Computed values

1. interstitial In atom in the vicinity of the a-HfO₂/a-In₃GaZn₂O₈ interface, 0.5 Å into the amorphous HfO2 from interface 1, bonded to 5 O at charge +3, bonded to 5 O + 1 Zn at charge +1: hybrid DFT (HSE06) (remark: one site in one model; the defect moves or rebonds away from this site; this method missed its lab check) 67Zn isotropic hyperfine interaction at the main spin-bearing atom, charge state +2 334.9 MHz